Simulation summary

CoPt3Ni2Si3 in Imm2
functional: DFT (PBEsol)
formation energy per atom: -0.26 eV atom⁻¹

carbon diselenide (CSe2) in R-3c, rhombohedral
functional: HSE06 hybrid DFT
remark: doubtful: it includes the strain energy of another functional's geometry
formation energy per atom: 0.72 eV atom⁻¹

TaZnAl2 in I-4m2
functional: WC
formation energy per atom: -0.20 eV atom⁻¹

magnesium sulfide (MgS) in F-43m, cubic
functional: HSE06 hybrid DFT
remark: doubtful: it includes the strain energy of another functional's geometry
formation energy per atom: -1.55 eV atom⁻¹
measured: MgS (Fm-3m): formation enthalpy = -347 kJ/mol (298 K)

Sb4GaN4As in I-4m2, tetragonal
functional: PET-MAD-S 1.6 (machine-learned potential)
formation energy per atom: 0.51 eV atom⁻¹

La4BiAs2Te in P-1, triclinic
functional: PET-OMat-S (machine-learned potential)
formation energy per atom: -1.44 eV atom⁻¹

LiScNiSi in F-43m
functional: r2SCAN meta-GGA
formation energy per atom: -0.67 eV atom⁻¹

Mg3CdSn2Se6 in P4mm, tetragonal
functional: r2SCAN+rVV10
formation energy per atom: -0.64 eV atom⁻¹

NbNi7 in Fm-3m, cubic
functional: r2SCAN meta-GGA
remark: doubtful
formation energy per atom: -0.05 eV atom⁻¹

Hf3VCo4 in P4/mmm
functional: N12
formation energy per atom: -0.30 eV atom⁻¹

TiV3Co8 in P-4m2, tetragonal
functional: PET-OMat-S (machine-learned potential)
formation energy per atom: -0.10 eV atom⁻¹

HfWAg in P4/nmm, tetragonal
functional: DFT-LDA
remark: doubtful: it includes the strain energy of another functional's geometry
formation energy per atom: -0.06 eV atom⁻¹

Mo3VSe8 in Pmm2
functional: r2SCAN meta-GGA
remark: doubtful: it includes the strain energy of another functional's geometry
formation energy per atom: -0.74 eV atom⁻¹

Na2ScPSe2S2 in P2/m, monoclinic
functional: MS2
remark: doubtful: it includes the strain energy of another functional's geometry
formation energy per atom: -1.04 eV atom⁻¹

VMoAlGe3 in Cm
functional: DFT (PBEsol)
formation energy per atom: -0.23 eV atom⁻¹

AuAg2Te2 in C2/m
functional: DFT-LDA
remark: doubtful: it includes the strain energy of another functional's geometry
formation energy per atom: 0.12 eV atom⁻¹